Simulation summary

| compound | method | remark | ΔE$_{r}$ (each adsorbed species calculated separately) [eV] |
|---|---|---|---|
| dissociation of adsorbed CH$_{3}$CH$_{2}$CH$_{2}$ into adsorbed CH$_{3}$CHCH$_{2}$ and H on Ru(10-11) | RPBE//rev-vdW-DF2 | not checked against measurements | -0.36 |
| c-[CH(O)CHCHCHCH]* + O* → c-[CCHCH(O)CHCH]* + OH* on Mo(321) | r²SCAN+rVV10//rev-vdW-DF2 | not checked against measurements | 0.67 |